{"formula": "Ru(0001)-(1×1)-H with H in all fcc hollows", "case": "surface Ru atom (bonded to 2 H and 9 Ru, and to Si of the adsorbate; level with the adsorbate-free surface's top heavy atom) beside intact adsorbed SiH3, 0.99 nm⁻² coverage", "xc": "r2SCAN on r2SCAN+rVV10 geometries", "remark": "a bond of the surface opens", "atoms-in-molecules (AIM) charge on Ru in the ground state [e]": 0.13, "final-state Bader charge of Ru, including the core-hole charge [e]": -0.18}